DFT results

With r²SCAN+rVV10, we obtain for Lu2Se3 [P21/m, monoclinic] a formation energy of -2.05 eV per atom.

Calculations on LiIn [Fd-3m] with derived from the RPA on formation and cohesion (on PBEsol's orbitals) yield a random-phase approximation (RPA) formation energy E_f normalized per Li atom of -0.58 eV.

Calculations on Ni2BiLaO6 [R3, rhombohedral] with r2SCAN yield a formation energy of -1.82 eV per atom.

Calculations on ReNbLa2N6 [Pc, monoclinic] with HSE06 yield a computed lowest direct bandgap of 1.66 eV.

With r2SCAN, we obtain for FeClF2 [P42/mnm] a computed lowest direct bandgap of 1.85 eV.

With r2SCAN, we obtain for Na4Sr2O9P2 [I4/mmm, tetragonal] a magnetic moment per atom of 0.00 Bohr magnetons per atom.

With r²SCAN+rVV10, we obtain for Cr2F5 [C2/c, monoclinic] a computed lowest direct bandgap of 1.18 eV.

With r²SCAN+rVV10, we obtain for CuInP2S6 [P31c] a formation energy of -0.45 eV per atom.